DFT results

We ran r²SCAN ΔSCF on an O atom (neighbours Ga at 1.84 Å (which has 4 O), Zn at 2.00 Å (4 O), In at 2.25 Å (6 O)) in amorphous In-Ga-Zn-O (In:Ga:Zn = 3:1:2) (defect-free quenched configuration #5) (remark: not checked against measurements; a learned potential made the glass) and found that its XPS chemical shift ΔEb of the O 1s level relative to its mean in the defect-free film is -0.03 eV.